formula  symmetry  case  method  result
tetragonal Ni<sub>2</sub>PdPtSi<sub>2</sub>  P4mm  +1.6% axial strain along [001] at fixed cross-section  GGA-PBEsol  near-Fermi-level density of states (DOS, window half-width ≈ 0.2 eV) 0.173 states/eV per atom; direction-averaged Drude plasma frequency 3.527 eV; intraband plasma energy for polarisation parallel to the basal plane 3.696 eV; c-axis Drude plasma frequency 3.163 eV; direction-averaged ρλ 26.88 10⁻¹⁶ Ω m²; ρ<sub>0λ</sub> within the basal plane 24.43 10⁻¹⁶ Ω m²
tetragonal Pd<sub>2</sub>Nb<sub>3</sub>  I4/mmm  +3% (001) biaxial strain, out-of-plane dimension fixed  GGA-PBEsol  near-Fermi-level density of states (DOS, window half-width ≈ 0.2 eV) 0.862 states/eV per atom; strain energy per atom 40.02 meV per atom; mean in-plane normal stress in the tension-positive convention 12.25 GPa
tetragonal NbZrAs  I4/mmm  (001) in-plane biaxial strain of -1.6%  r²SCAN  near-Fermi-level density of states (DOS, window half-width ≈ 0.2 eV) 0.506 states/eV per atom; mean in-plane normal stress in the tension-positive convention -4.649 GPa
orthorhombic La<sub>3</sub>SbAs<sub>2</sub>  Immm  -  r2SCAN+SOC  near-Fermi-level density of states (DOS, window half-width ≈ 0.2 eV) 0.065 states/eV per atom